Simulation summary

In4P3Cl3 in Cm | GGA-PBE | formation energy from the elements: -0.4 eV per atom
PbSrTi2O6 in P4mm | SevenNet-l3i5 (machine-learned potential) (remark: without LO-TO splitting) | maximum zone-center phonon frequency (no LO-TO splitting): 769 cm-1
CoTiO2Br2, 2D sheet, uniaxially strained in-plane by +2%, normal to a shortest lattice vector | DFT-LDA | density of states within about 0.2 eV of the Fermi energy: 0.643 states/eV per atom | electron spin polarization in an energy window around EF: -84.35 % | maximum local spin moment: 2.380 μB
ordered PdTe0.5Se1.5 in P21, (010) in-plane biaxial strain of -2.25%, no out-of-plane cell relaxation | MACE-MPA-0 (machine-learned potential) | strain-induced change in total energy: 10.64 meV per atom | average of the two in-plane principal stresses (tension taken as positive): -3.852 GPa
WMo5 in P2/m | rSCAN | density of states within about 0.2 eV of the Fermi energy: 0.539 states/eV per atom
NbWSn2S8 in Cm | PBE+D3(BJ) | length of lattice vector a: 12.25 Å | lattice constant b: 6.829 Å | c lattice constant: 6.243 Å | ρ: 5.217 g/cm^3 | average nearest-neighbor distance: 2.442 Å | cell angle beta (conventional cell): 110.1 deg
ordered Hf0.2Ti0.8Se2 in P-3m1, (0001) biaxial strain, ε = -3.6% | optB88-vdW | average volume per atom: 22 Å^3/atom
Na2YAuF6 in Fm-3m | PBEsol+SOC (remark: doubtful) | hole effective mass mh* harmonically averaged over directions: 2.608 m_0